Calculated properties

Within PET-OMat-S (machine-learned potential), a neutral missing Se atom (VSe) (site 1 of 3) in Cd8S4Se3Te (Pm, no. 6) (relative to the pure elements, supercell of 32 atoms) is found to have a defect formation energy of 2.8 eV.
The (11-20) surface of In2AlNP2 (P3m1) (7.7 Å film) was studied in LDA, where its conduction band minimum below the vacuum level equals 4.7 eV.
The (110) surface of TiNbSi4 (F222) (6.3 Å film) was studied in r2SCAN+rVV10 (remark: doubtful: it includes the strain energy of another functional's geometry), where its surface formation energy equals 2.7 J/m2.
A slab model of the (010) surface of BaSnS2 (about 12 Å thick, with calcium in place of the outermost barium) was studied in PBE, where its conduction band minimum below the vacuum level equals 2.7 eV.
Within PBE, the (1 1 0) face of L10 AuCu (4.0 Å thin film) is found to have a surface formation energy of 1.1 J/m2.
Within HSE06, HfSiO4 (P63mc, no. 186) is found to have a computed band gap of 6.3 eV. When HfSiO4 (amorphous) is measured, the band gap is 6.0 eV.
Within PBEsol, a neutral O interstitial defect (O_i) in Rh (P63/mmc, no. 194) (36-atom supercell) is found to have a density of states within about 0.4 eV of the Fermi energy of 1.377 states/eV per atom.
As substituting for Si (site 9 of 9) in CSi3 (Pm) (1 in 18) was studied in GFN1-xTB (tight binding), where its density of states within about 0.4 eV of the Fermi energy equals 0.188 states/eV per atom.
La7RuPdTe2 (Cm, no. 8) was studied in r2SCAN, where its density of states within about 0.4 eV of the Fermi energy equals 0.952 states/eV per atom.
A neutral missing B atom (VB) (next to 3 As and 1 Sb) in B2SbAs (R3m, no. 160) (32-atom supercell) was studied in r2SCAN, where its average displacement of first-nearest-neighbor atoms away from the defect site equals 0.010 Å and its max. displacement of host atoms equals 0.127 Å.
A neutral Cd vacancy in CdZn3O4 (P3m1) (32-atom cell) was studied in PBE+D3(BJ) (remark: doubtful: the moment doesn't fit the electron count, so bands are partly filled on this k-mesh), where its cell spin magnetic moment equals 1.774 μ_B and its highest spin magnetic moment among all atomic sites equals 0.399 μ_B.
As substituting for Te in a sheet of MoTe2 (4.17% As) was studied in PBEsol (remark: doubtful), where its workfunction equals 5.0 eV.
The (11-20) face of Na2Li2TeSe (R3m, no. 160) (7.1 Å thin film) was studied in PBEsol, where its surface formation energy equals 0.3 J/m2.
SiGe5N8 (Pm) was studied in PBEsol, where its a equals 7.973 Å, its b-axis length equals 3.054 Å and its lattice parameter c equals 7.989 Å.
Hf6NbN7 (R-3m, no. 166) was studied in AM05 (remark: doubtful: it includes the strain energy of another functional's geometry), where its E_form equals -1.9 eV/atom.
A two-dimensional crystal of SbI3 was studied in PBE, where its conduction band minimum below the vacuum level equals 4.2 eV.